When the (010) face of monoclinic yttrium gallium aluminum nitride (Y2GaAlN4) (Cm) (7.0 Å thick layer) is calculated with r2SCAN meta-GGA, the electron affinity χ is 1.80 eV.

When the orthorhombic Ge1 O4 Si1(110) surface (C2221) (15.2 Å thick layer) is calculated with DFT-LDA, the electron affinity χ is 4.55 eV.